monoclinic HfGeZrTiO8 in P2, no. 3 by PBE (remark: doubtful: the cell and its end members may not have kept one structure) => energy of mixing ΔE_mix (reference states: Hf2ZrTiO8 and Ge2ZrTiO8, both in space group P2) 5.956 meV atom⁻¹